PBEsol on HSE06 geometries predicts that Y on In's site in bixbyite In2O3 (Ia-3) (charge +1, spin 1/2, on the In site with 6 O at a mean 2.19 Å, about C2 symmetry, nucleus: In with 5 O at 2.10 to 2.20 Å, 2.53 Å from the atom with the most spin, mean of 2 alike) has a NQCC of ¹¹⁵In of -116 MHz and an atomic spin population (Voronoi partitioning) of 0.000 electrons.
r²SCAN on HSE06 geometries predicts that the point defect V_In in ZnGaInO4 (#10) (Ga and Zn ordered in rows, charge -1, spin 1, on the In site with 6 O at a mean 2.19 Å, about C2h symmetry, nucleus: In with 6 O at 2.09 to 2.26 Å, 2.23 Å from the atom with the most spin, mean of 4 alike) (remark: this charge is never the stable one) has a NQCC of ¹¹⁵In of 143 MHz and an atomic spin population (Voronoi partitioning) of -0.006 electrons.